Simulation summary

When a (110)-oriented surface of ordered LiBr<sub>0.5</sub>I<sub>0.5</sub> (I-42d, no. 122) (4.3 Å film) is calculated with r2SCAN+D4 (remark: doubtful: it includes the strain energy of another functional's geometry), the specific surface energy is 0.19 J/m^2.

When a (110)-oriented surface of Y<sub>3</sub>ScAl<sub>4</sub> (P4/mmm, no. 123) (12.4 Å film) is calculated with r²SCAN, the specific surface energy is 1.19 J/m^2.

When the (100) surface of ZrNi2In5 (I4/mmm) (10.8 Å film) is calculated with r²SCAN, the specific surface energy is 1.09 J/m^2.

We ran PET-OMat-S (machine-learned potential) on a (010)-oriented surface of Ti<sub>3</sub>W<sub>4</sub> (Fmm2, no. 42) (11.3 Å film) and found that its specific surface energy is 2.40 J/m^2.

When the (100) surface of SrCa2Zn2 (Cmmm) (8.8 Å film) is calculated with PBEsol+D3(BJ) (remark: doubtful: it includes the strain energy of another functional's geometry), the specific surface energy is 0.86 J/m^2.

When a (100)-oriented surface of tetragonal copper cadmium germanium selenide (11.5 Å film) is calculated with GGA-PBEsol, the specific surface energy is 0.68 J/m^2.

When a (10-11)-oriented surface of Ta<sub>5</sub>Nb<sub>2</sub>Ni<sub>6</sub> (R-3m, no. 166) (12.5 Å film) is calculated with HSE (remark: doubtful: it includes the strain energy of another functional's geometry), the specific surface energy is 2.86 J/m^2.

We ran LDA on the (110) surface of CaYAuSn (F-43m) (5.2 Å film) (remark: doubtful: it includes the strain energy of another functional's geometry) and found that its specific surface energy is 0.79 J/m^2.